DFT results

formula; space group; case; theory; volume per atom [Å³ per atom]
C4H20Cl6Ir2O6; P-1, triclinic; at a pressure of 4 GPa; rVV10; 9.6